Formula, Space group, Case, Method, Result
LaAuZn2Sn, I4mm, -, r²SCAN, "near-Fermi-level density of states (DOS, window half-width ≈ 0.2 eV) 0.391 states/eV per atom"
TaNi3, "Pm-3m, #221", -, HSE06, "near-Fermi-level density of states (DOS, window half-width ≈ 0.2 eV) 1.524 states/eV per atom; average Fermi velocity 1.847 10⁵ m/s"
Y2HfInN, "P4/mmm, #123", -, r2SCAN+SOC, "near-Fermi-level density of states (DOS, window half-width ≈ 0.2 eV) 0.697 states/eV per atom"
MgNbRh2, P4/mmm, -, optB86b-vdW, "near-Fermi-level density of states (DOS, window half-width ≈ 0.2 eV) 0.874 states/eV per atom; average Fermi velocity 3.807 10⁵ m/s"
AgNi2Cu3, "P6/mmm, #191", -, AM05, "near-Fermi-level density of states (DOS, window half-width ≈ 0.2 eV) 0.636 states/eV per atom"
Nb2Cu, "P21/m, #11", -, r2SCAN+SOC, "near-Fermi-level density of states (DOS, window half-width ≈ 0.2 eV) 0.787 states/eV per atom"
TaSiAs, P4/nmm, -, LDA, "near-Fermi-level density of states (DOS, window half-width ≈ 0.2 eV) 0.228 states/eV per atom"
hcp titanium, -, "+1.5% (10-10) biaxial strain, out-of-plane dimension fixed", HSE03, "near-Fermi-level density of states (DOS, window half-width ≈ 0.2 eV) 0.670 states/eV per atom; average Fermi velocity 3.716 10⁵ m/s"
HfVAl2, P4/mmm, -, LDA, "near-Fermi-level density of states (DOS, window half-width ≈ 0.2 eV) 0.655 states/eV per atom; average Fermi velocity 3.761 10⁵ m/s"
Ag4Zn2Ge, Cmmm, -, HSE06, "near-Fermi-level density of states (DOS, window half-width ≈ 0.2 eV) 0.155 states/eV per atom"
RbMoSO6, "P312, #149", -, LDA+SOC, "near-Fermi-level density of states (DOS, window half-width ≈ 0.2 eV) 0.295 states/eV per atom; maximum site-projected spin moment 0.075 Bohr magnetons; maximum absolute m_orb over all atomic sites 0.001 Bohr magnetons"
CoCuAl2, "Fm-3m, #225", -, PBEsol+SOC, "near-Fermi-level density of states (DOS, window half-width ≈ 0.2 eV) 0.520 states/eV per atom"